{"formula": "gas-phase DEA reaction C₄F₁₀ + e⁻ → CF₃CFCF₂CF₃ + F⁻", "case": "parent molecule: decafluorobutane", "xc": "r2SCAN-D4//ωB97X-D3(BJ)", "remark": "not checked against measurements", "reaction threshold energy from thermochemistry at 0 K [eV]": 1.45}